First-principles data

monoclinic ZrO$_{2}$, Ta$_{\mathrm{Zr}}$-Y$_{\mathrm{Zr}}$, charge -1, spin 1/2, about C1 symmetry, nucleus: Zr with 7 O at 2.07 to 2.26 Å, 3.46 Å from the atom with the most spin by DD-PBE0 on HSE06 geometries (remark: not checked against measurements) → C$_{Q}$(⁹¹Zr) -20.5 MHz